DFT results

Within HSE06+D3(BJ), HfZrSiGeO$_8$ in I-4 (remark: doubtful: it includes the strain energy of another functional's geometry) is found to have a ΔH$_{mix}$ relative to HfZrGe$_2$O$_8$ (I-4) and HfZrSi$_2$O$_8$ (I-4) of 5.105 meV per atom.